{"compound": "ScNi3Zn9", "space_group": "C2/m, monoclinic", "system": "(11-1) facet, spin-unpolarized", "method": "r2SCAN", "surface formation energy [J m-2]": 1.46}